First-principles data

With MACE-MPA-0 (machine-learned potential), we obtain for a neutral vacant Ca site (VCa) in KCaCO3F [P-6m2] (pure-element reservoirs, 28-atom supercell) an energy of formation of 9.30 eV.